DFT results

PW91 predicts that anatase hafnia (space group I4₁/amd) (remark: doubtful: it includes the strain energy of another functional's geometry) has a total energy relative to the CaF₂-type structure of -75.74 meV/atom.
PBE gives calcium fluoride (CaF₂) (space group Pnma) (remark: doubtful: it includes the strain energy of another functional's geometry) a total energy relative to the CaF₂-type structure of 52.77 meV/atom.
MACE-MPA-0 (machine-learned potential) predicts that ZrO2 (space group P42/nmc) has a total energy relative to the CaF₂-type structure of -32.79 meV/atom.